Simulation summary

Formula	System	Theory	Remark	Result
TiN(111), with a full layer of F in the places of the next N	reaction F* + Hf(NMe2)4 → NMe2* + HfF(NMe2)3 (Hf(NMe2)4 = tetrakis(dimethylamido)hafnium), 0.93 nm² cell	optB88-vdW//r2SCAN+rVV10	not checked against measurements; the gaseous product is hardly bound there; the product isn't quite the equation's	adsorbed-product state energy with respect to the isolated reactants 0.67 eV
amorphous HfO<sub>2</sub> with 6.7 OH/nm²	inhibitor layer of CF3C2H4SH (bound by CF3C2H4SH + OH* → C3H4SF3* + H2O), A = 1.19 nm² per cell	r2SCAN+rVV10	this method missed its lab check on layers' densities and losses; one patch of a glass that a learned potential made	saturated surface coverage, with filling stopped when sites run out or the energy gain per further molecule is more than 0.5 eV below that of the first 3.3 molecules per nm²
CoSi<sub>2</sub>(111) (bare, Si-Co-Si termination)	tetrakis(dimethylamido)hafnium adsorbed on a full inhibitor layer of (dimethylamino)trimethylsilane (bound by SiMe3(NMe2) → SiC5H14N* + H*; 2.7 per nm²), A = 1.10 nm² per cell	rev-vdW-DF2//r2SCAN+rVV10	not checked against measurements	adsorption energy of the intact molecule, negative when bound -0.64 eV
bare W(110)	reaction CH3S* + H2O → MeSH + OH* at a full inhibitor layer of methanethiol (bound by MeSH → CH3S* + ½ H2; 8.1 per nm²), 1.48 nm² cell	rev-vdW-DF2//r2SCAN+rVV10	r2SCAN+rVV10 missed its lab check on layers' densities and losses; other bonds change too	ΔE<sub>r</sub> for non-interacting reactants going to non-interacting products 0.74 eV
hydroxylated monoclinic ZrO2(-111), with 4.5 bridging OH per nm², carrying the product of O-H* + Mo(MeCp)(CO)2(NO) → O-Mo(CO)2(NO)* + MeCpH	H2 adsorbed, A = 1.33 nm² per cell	r2SCAN+rVV10	the reference surface relaxed to a lower form	Δμ<sub>z</sub> of the cell on adsorption, with z along the outward normal and positive meaning positive end outward 0.00 e Å; shift in the adsorption energy due to zero-point vibrations 0.04 eV; harmonic entropy change of adsorption, ΔS<sub>ads</sub>(250 °C, 1 bar) -58 J/(mol K)
fully H-covered 4H-SiC(0001) with one adatom on each top Si site	reaction Si-H* + MoF6 → Si-MoF5* + HF, A = 0.98 nm² per cell	rev-vdW-DF2//r2SCAN+rVV10	r2SCAN+rVV10 missed its lab check on barriers; an electron probably moves on adsorption; its electronic state is in doubt; on the hexagonally stacked one of this polytype's two terraces	E<sub>TS</sub> − E<sub>IS</sub>, with the adsorbed state as initial state (IS) 2.48 eV
Ru (0001), bare	RuO4 adsorbed on a full inhibitor layer of diethyl sulfide (bound by Et2S → C2H5S* + C2H5*; 2.5 per nm²), less one molecule per cell,, A = 1.57 nm² per cell	optB88-vdW//r2SCAN+rVV10	not checked against measurements; a structure isn't fully relaxed	adsorption energy of the intact molecule, negative when bound -4.24 eV
Si(100)-(2×1) with one Si–NH<sub>2</sub> and one Si–H per dimer and all Si–NH<sub>2</sub> sites along the same edge of the row	reaction N-H* + Hf(MeCp)2Me(OMe) → N-Hf(MeCp)2Me* + MeOH (Hf(MeCp)2Me(OMe) = methoxo(methyl)bis(methylcyclopentadienyl)hafnium), A = 1.18 nm² per cell	ωB97M-V//r2SCAN+rVV10	r2SCAN+rVV10 missed its lab check on barriers; a lower path may exist	E<sub>TS</sub> − E(separated reactants) 0.22 eV
a-MoO<sub>3</sub> surface (4.1 OH nm⁻²) representing the native oxide of molybdenum	reaction Ru(tmm)(CO)3 → Ru(tmm)(CO)2* + CO (Ru(tmm)(CO)3 = tricarbonyl(trimethylenemethane)ruthenium) at a full inhibitor layer of pyridine (bound by pyridine → C5H4N* + H*; 2.0 per nm²), A = 1.46 nm² per cell	r2SCAN+rVV10	its electronic state is in doubt; one patch of a glass that a learned potential made	Ru–O distance of the forming or breaking bond in the activated complex 2.77 Å; Ru–C distance of the forming or breaking bond in the activated complex 2.67 Å
H-Si(100) (2×1, singly terminated dimer atoms) relative to a-SiO<sub>2</sub> at a surface OH coverage of 4.1 nm⁻²	initial uptake of bis(2,4-dimethylpentadienyl)ruthenium with no inhibitor, precursor supplied at 10 Pa	transition-state theory on optB88-vdW//r2SCAN+rVV10 (no better than guessing on published processes)	r2SCAN+rVV10 missed its lab check on sticking probabilities; first steps on ideal surfaces, not a film's selectivity; one patch of a glass that a learned potential made; the slab has a lower form; this approach missed its lab check on selectivity; uptake on H-terminated Si may be too low; uptake on SiO2 is rough	log10 of the uptake rate on H-terminated Si normalized to that on SiO<sub>2</sub> at 250 °C -3.9; log10 of the uptake rate on H-terminated Si normalized to that on SiO<sub>2</sub> at 350 °C -3.5
amorphous SiO<sub>2</sub> with 4.1 OH/nm²	reaction O-H* + RuO4 → O-RuO3(OH)* at a full inhibitor layer of (dimethylamino)dimethyl(octyl)silane (bound by SiMe2(nOct)(NMe2) + H* → SiC10H23* + C2H7N; 2.8 per nm²), A = 1.45 nm² per cell	optB88-vdW//r2SCAN+rVV10	not checked against measurements; one patch of a glass that a learned potential made; the slab has a lower form	adsorbed-product state energy with respect to the isolated reactants 1.18 eV
disordered RuO2 layer on Ru(0001), with 3.8 OH per nm² (a model of ruthenium's native oxide), carrying the product of O-H* + MoOF4 → O-MoOF3* + HF	H2 adsorbed, A = 1.57 nm² per cell	transition-state theory on rev-vdW-DF2//r2SCAN+rVV10	not checked against measurements; its electronic state is in doubt; one patch of a glass that a learned potential made	log10(k<sub>des</sub>/s⁻¹) for molecular desorption at 150 °C 12.7; log10(k<sub>des</sub>/s⁻¹) for molecular desorption at 250 °C 12.7; log10(k<sub>des</sub>/s⁻¹) for molecular desorption at 350 °C 12.7; log10(k<sub>des</sub>/s⁻¹) for molecular desorption at 450 °C 12.7